We ran HSE06 on Ca<sub>2</sub>ZnGa<sub>3</sub>Al<sub>4</sub> [P-4m2] and found that its volume is 20.1 Å^3/atom.

When ZnSe [R3m] (biaxial ε<sub>∥</sub> = -1%, (0001) plane) is calculated with HSE06, the frequency of the lowest Γ-point optical mode (negative values denote imaginary frequencies) is 44.11 cm-1.

We ran SevenNet-l3i5 (machine-learned potential) on ordered In<sub>0.2</sub>Ga<sub>0.6</sub>Al<sub>0.2</sub>P [R3m] and found that its C<sub>44</sub> is 32.03 GPa, its ν<sub>H</sub> is 0.270, its hardness (Vickers, empirical estimate) is 5.548 GPa, its isotropic aggregate V<sub>P</sub> is 5.509 km s⁻¹, its transverse wave speed c<sub>T</sub> in a polycrystalline solid is 3.092 km s⁻¹ and its θ<sub>D</sub> from the mean sound velocity is 366.4 K.

When AlPSnS [P3m1] is calculated with r2SCAN+D3(BJ), the frequency of the lowest Γ-point optical mode (negative values denote imaginary frequencies) is 73.66 cm-1.

When ordered Sc<sub>3</sub>Cu<sub>2</sub>Al<sub>0.5</sub>In<sub>0.5</sub> [I4/mmm] is calculated with r²SCAN, the volume is 18.3 Å^3/atom.

We ran MACE-MPA-0 (machine-learned potential) on La<sub>3</sub>YCo<sub>4</sub> [Imm2] and found that its heat of formation is -0.11 eV atom⁻¹.

When Mg3TiAg4 [P4/mmm] is calculated with MACE-MPA-0 (machine-learned potential), the G<sub>H</sub> is 25.90 GPa, the Hill Young's modulus E<sub>H</sub> is 68.31 GPa, the C<sub>11</sub> is 113.7 GPa, the C<sub>12</sub> is 19.04 GPa, the C<sub>13</sub> is 55.93 GPa and the C<sub>33</sub> is 76.11 GPa.

When ordered Ba<sub>0.5</sub>Sr<sub>0.5</sub>SO<sub>3</sub> [R-3] is calculated with LDA, the volume is 15.7 Å^3/atom.

We ran r²SCAN on Sr2AlTaO6 [P4/mmm] and found that its computed minimum direct energy gap is 2.108 eV.

We ran r²SCAN on LaPtAs [I4<sub>1</sub>md] (biaxial ε<sub>∥</sub> = -1.5%, (110) plane) and found that its relative change in the (110) interplanar spacing is 1.613 %.

We ran HSE06 on orthorhombic ZnBaTe2O7 [Ama2] and found that its computed bandgap energy is 3.72 eV.

When ordered Sc<sub>0.4</sub>Ga<sub>0.2</sub>Al<sub>0.4</sub>N [R3m] is calculated with EV93, the computed minimum direct energy gap is 1.771 eV.

We ran r²SCAN on BaTeI [Immm] and found that its a-axis length is 4.910 Å, its b lattice parameter is 6.721 Å, its lattice constant c is 16.30 Å, its D<sub>calc</sub> is 4.838 g cm⁻³ and its average nearest-neighbor distance is 3.273 Å.

When rocksalt SrS [Fm-3m] (uniaxial strain ε = -0.8% along [111]) is calculated with AM05, the E<sub>strained</sub> − E<sub>unstrained</sub> is 0.370 meV/atom and the uniaxial tensile stress (negative in compression) is -0.544 GPa.

We ran GGA-PBEsol on In4NPSb2 [I-4] and found that its θ<sub>D</sub> from the mean sound velocity is 235.6 K.

We ran r²SCAN on hexagonal GaN (biaxial ε<sub>∥</sub> = +1%, (10-10) plane) and found that its lattice constant c is 5.235 Å, its D<sub>calc</sub> is 6.030 g cm⁻³, its average nearest-neighbor distance is 1.949 Å, its shortest Ga–neighbor distance in the first coordination shell is 1.949 Å, its maximum distance from Ga to its first-shell neighbors is 1.967 Å and its relative change in the (10-10) interplanar spacing is -0.611 %. Measurements on GaN (wurtzite, P63mc) find c = 5.185 Å (298 K, unstrained). Measurements on unstrained GaN (P63mc) find a density of 6.1 g/cm³ (298 K).

When V [Im-3m] (uniaxial strain ε = -0.75% along [111]) is calculated with AM05 (remark: doubtful: the average over energy may be far from the value at the Fermi level itself, and can even change the other way), the mean density of states in a window of roughly ±0.2 eV centred on E<sub>F</sub> is 1.733 states/eV per atom.

We ran HSE06 on Mg2SnSiN4 [I-42m] and found that its computed minimum direct energy gap is 3.204 eV.

When YCuHfS<sub>4</sub> [Imma] is calculated with PET-OMAD-S (machine-learned potential), the volume is 20.7 Å^3/atom.

We ran PET-MAD-S 1.6+D3(BJ) (machine-learned potential) on HgGeCl<sub>6</sub> [R-3] and found that its C<sub>11</sub> is 47.09 GPa, its C<sub>12</sub> is 30.00 GPa, its C<sub>13</sub> is 24.31 GPa, its C<sub>33</sub> is 68.42 GPa and its C<sub>44</sub> is -0.34 GPa.

We ran EAM (force field) on Pt<sub>2</sub>Cu<sub>3</sub>Al<sub>3</sub> [P-62m] and found that its frequency of the lowest Γ-point optical mode (negative values denote imaginary frequencies) is -37.63 cm-1.

We ran mBEEF on ordered Sn<sub>0.5</sub>Ge<sub>0.5</sub> [P6<sub>3</sub>mc] (uniaxial strain ε = +0.5% along [0001]) and found that its volume is 29.1 Å^3/atom.

When ordered Hf<sub>0.5</sub>Zr<sub>0.5</sub>PtS<sub>3</sub>Se [Cm] is calculated with revTPSS, the hole eff. mass (directional harmonic avg.) is 1.129 m₀.

We ran optB86b-vdW on Y<sub>3</sub>ZnNiCuAl<sub>3</sub> [P-6] and found that its heat of formation is -0.55 eV atom⁻¹.

When La<sub>2</sub>NbAsO<sub>8</sub> [I-4m2] (biaxial ε<sub>∥</sub> = +1%, (100) plane) is calculated with GGA-PBEsol, the static dielectric constant ε<sub>0</sub> is 12.6.

When Sc3MgIn2 [P4/mmm] is calculated with GGA-PBEsol, the heat of formation is -0.36 eV atom⁻¹.

When BaMgZrSe<sub>4</sub> [P4/nbm] (biaxial ε<sub>∥</sub> = +1.6%, (001) plane) is calculated with HSE06 (remark: without LO-TO splitting), the highest optical phonon frequency at Γ is 338 cm-1.

When ordered In<sub>0.75</sub>Ga<sub>0.25</sub>As [P-4m2] is calculated with r²SCAN, the volume is 27.0 Å^3/atom.

We ran GW (G0W0@HSE06) on CsBrF<sub>2</sub> [Pnnm] and found that its computed minimum direct energy gap is 8.194 eV.

We ran PET-OMAD-S+D3(BJ) (machine-learned potential) on LaTeCl [P6<sub>3</sub>mc] and found that its volume is 31.2 Å^3/atom.

We ran LDA on Pb<sub>5</sub>HgSe<sub>3</sub>Te<sub>3</sub> [P3m1] and found that its volume is 28.5 Å^3/atom.

When Zr<sub>4</sub>V<sub>3</sub>CrGe<sub>4</sub> [C2/m] is calculated with r²SCAN, the a-axis length is 5.274 Å, the b lattice parameter is 14.39 Å, the lattice constant c is 5.274 Å, the D<sub>calc</sub> is 7.136 g cm⁻³, the average nearest-neighbor distance is 2.640 Å and the β angle of the conventional unit cell is 90.36 deg.